Simulation summary

CdZnSnO4 in Imma
functional: DFT-PBEsol
remark: doubtful: the gap is so narrow that the bands may be inverted
reciprocal of the direction-averaged inverse hole effective mass: 1.595 mₑ